{"compound": "rhombohedral KNaTaWO6", "space_group": "R3m, no. 160", "method": "GGA-PBEsol", "bulk modulus B_0 [GPa]": 213}
{"compound": "Co4Al2O9", "space_group": "P-3c1", "method": "r²SCAN", "bulk modulus B_0 [GPa]": 269}
{"compound": "rhombohedral LiCuBe6Al", "space_group": "R3m, no. 160", "method": "r²SCAN", "bulk modulus B_0 [GPa]": 109}
{"compound": "hexagonal Th5Sn3B", "space_group": "P63/mcm, no. 193", "method": "GGA-PBEsol", "bulk modulus B_0 [GPa]": 85}
{"compound": "orthorhombic VWSi4N8", "space_group": "Pmma, no. 51", "method": "r²SCAN", "bulk modulus B_0 [GPa]": 107}
{"compound": "tetragonal Al12W5N13", "space_group": "I-4m2, no. 119", "method": "r²SCAN", "bulk modulus B_0 [GPa]": 231}
{"compound": "orthorhombic cadmium diphosphide", "method": "r²SCAN", "bulk modulus B_0 [GPa]": 62}
{"compound": "cubic Li2MgGa", "space_group": "F-43m, no. 216", "method": "r²SCAN", "bulk modulus B_0 [GPa]": 37}
{"compound": "4H-tin diselenide", "method": "r2SCAN+rVV10", "bulk modulus B_0 [GPa]": 32}
{"compound": "Ta8WOsSb2", "space_group": "Pmm2", "method": "r2SCAN+rVV10", "bulk modulus B_0 [GPa]": 226}
{"compound": "orthorhombic Ag3PbGe2Si2P6", "space_group": "Fmm2, no. 42", "method": "r²SCAN", "bulk modulus B_0 [GPa]": 75}
{"compound": "wurtzite InP", "space_group": "P63mc", "measured": "InP (cubic, F-43m): bulk modulus 71 GPa", "method": "r2SCAN+rVV10", "bulk modulus B_0 [GPa]": 70}